Simulation summary

Within r²SCAN+rVV10, tBuNH2 adsorbed on bare W(110) (coverage 0.88 × 10¹⁴ cm⁻², molecular state) is found to have a shortest bond from adsorbate N to surface W of 2.30 Å, a largest C-N bond length change, adsorbed minus free molecule of 0.033 Å and a largest C-H bond length change, adsorbed minus free molecule of 0.012 Å.